CuRu7 in P4/mmm by GFN1-xTB (tight binding) (remark: doubtful: it relaxed to a cell whose proportions differ from the given one's by over 8%) -> volume 14.7 Å³ per atom